Calculated properties

crystal	symmetry	system	theory	result
rhombohedral ordered In0.5Ga0.5N	R3m	at 16 GPa	r²SCAN	lattice constant a 3.260 Å; c-axis lattice parameter 16.20 Å; density 7.099 g/cm³; nearest-neighbor distance averaged over all atoms 1.945 Å; minimum first-shell coordination distance d_min of In 2.060 Å; longest In–X distance (X = first-shell neighbor) 2.113 Å
Ga5P4Sb	R3m	-	r²SCAN	lattice constant a 3.948 Å; c-axis lattice parameter 48.52 Å; density 4.519 g/cm³; nearest-neighbor distance averaged over all atoms 2.381 Å